Calculations on a neutral vacancy on the actinium sublattice (V_{Ac}) in AcOH in R-3m (24 atoms per supercell, pure elements as reference) with HSE06 (remark: doubtful: it includes the strain energy of another functional's geometry) yield a defect formation energy of 13.2 eV.
Calculations on a neutral P-on-Ru antisite in ThRu4P12 in Im-3 (34-atom cell, from the pure elements) with PET-MAD-S 1.6+D3(BJ) (machine-learned potential) yield a defect formation energy of 3.5 eV.